Simulation summary

| compound | space group | system | functional | remark | result |
|---|---|---|---|---|---|
| HfSiO4 | I41/amd | F on O's site next to F on O's site, charge +1, spin 1/2, about C2 symmetry, nucleus: Hf with 8 O at 2.11 to 2.27 Å, 3.66 Å from the atom with the most spin, mean of 2 alike | hybrid DFT (HSE06) | this charge is never the stable one | Voronoi atomic spin population ρ 0.005 electrons; N_d↑ − N_d↓ in the atom's PAW sphere 0.004 electrons |
| SiHCl3 adsorbed on Si-terminated Mo3Si(110) precovered with 3.7 PF3 per nm² | - | 1.35 nm² cell | r²SCAN+rVV10//rev-vdW-DF2 | the same calculation in rev-vdW-DF2 missed its lab check on clean surfaces; it binds differently on the clean surface | shift in adsorption energy vs. the clean surface (positive if weaker) -0.10 eV |
| an N dangling bond (backed by three Ga) near the interface of Si3N4 on GaN(1-100) | - | 0.8 Å into the GaN from interface 1 | hybrid DFT (HSE06) | one site in one model | net spin moment, q = -1 0.00 μ_B; d(N–Ga), shortest bond of the N atom, q = -1 1.824 Å; Q(N) from IAO analysis, charge state -1 -0.93 e |
| diamond cubic Si | Fd-3m | Pt on Si's site next to Sb on Si's site, charge +1, atom: Sb with 3 Si at 2.50 to 2.56 Å and 1 Pt at 2.55 Å, part of the defect | r²SCAN ΔSCF | such values missed their lab check, which had only other elements; one k-point can split like atoms by about 0.3 eV | Sb 3d binding energy minus that of antimony substituting for silicon in charge state +1 -0.55 eV; initial-state component of the Sb 3d XPS chemical shift, referenced to antimony substituting for silicon in the +1 charge state -0.48 eV; final-state relaxation contribution to the Sb 3d BE shift (reference: Sb on the Si sublattice at charge +1) -0.07 eV |
| α-cristobalite SiO2(101) at a hydroxyl coverage of 4.9 nm⁻² (one OH per silanol Si) | - | reaction O-Si(SiCl3)Cl2* + glycol → O-Si(SiCl3)Cl(OCH2CH2OH)* + HCl (co-reactant's ligand exchange; following O-H* + Si2Cl6 → O-Si(SiCl3)Cl2* + HCl; the grafted Si is bonded to one O of the surface; SiCl3 = trichlorosilyl), in-plane supercell area of 1.63 nm² | r²SCAN+rVV10 | - | Hirshfeld (stockholder) charge of the reacting Cl atom in the transition structure -0.27 e; post-reaction HOMO level of the slab relative to E_vac (any gaseous by-product removed) -7.19 eV; slab LUMO energy relative to vacuum after the reaction step (any gaseous product removed) -1.43 eV; Δμ_⊥ per cell after the step vs. the surface before it (positive outward, any gas product removed) 0.45 e Å |
| ferroelectric orthorhombic hafnium oxide | - | (Ti_{Hf}–H_{i}) defect complex, charge -3, spin 1, about C1 symmetry, nucleus: O with 2 Hf at 1.99 to 2.06 Å and 1 Ti at 2.21 Å, 2.21 Å from the atom with the most spin | PBEsol on HSE06 geometries | the electron may be partly the host's own | ¹⁷O Fermi contact term 1.95 MHz; anisotropic part b of the ¹⁷O hyperfine interaction (A∥ = a_iso + 2b) -0.85 MHz; ¹⁷O quadrupole coupling constant 1.26 MHz; Voronoi atomic spin population ρ 0.038 electrons |
| SiH3SiHSiH3 adsorbed on the silicon-terminated (112) face of tetragonal WSi2 already covered with 12.9 oxygen atoms per square nanometer | - | in-plane cell area 1.24 nm² | RPBE//rev-vdW-DF2 | the same calculation in rev-vdW-DF2 missed its lab check on clean surfaces; the surface itself rearranges; may include a further rebuilding of the surface | formation energy referenced to gas-phase SiH4 and H2 0.66 eV; shift in adsorption energy vs. the clean surface (positive if weaker) 0.98 eV |
| tetragonal SrTiO3 | I4/mcm | Au on Ti's site, charge -2, spin 1/2, about C1 symmetry, nucleus: O with 1 Ti at 1.75 Å, 1 Au at 2.31 Å and 3 Sr at 2.45 to 3.08 Å, 2.31 Å from the atom with the most spin | r²SCAN on HSE06 geometries | this charge is never the stable one; some of the distortion may be the host's own; in a test radical the isotropic part was over 25% off the all-electron value | ¹⁷O Fermi contact term 7.36 MHz; anisotropic part b of the ¹⁷O hyperfine interaction (A∥ = a_iso + 2b) -0.41 MHz |